First-principles data

[r2SCAN+rVV10] hydroxylated h-La2O3(0001) with 10.0 OH nm⁻², surface O atom (bonded to 3 La, and to Ti of the adsorbate; 1.0 Å below the adsorbate-free surface's top heavy atom) beside the adsorbed product of the step O-H* + TiCl4 → O-TiCl3* + HCl, surface coverage 0.83 nm⁻² (remark: one of several forms of this termination; the surface is metastable, as it has a lower form; the product may have lower forms): min. O-La bond distance = 2.51 angstrom, O-La bond length (max) = 2.60 angstrom, O(surface)-Ti(adsorbate) bond distance = 1.77 angstrom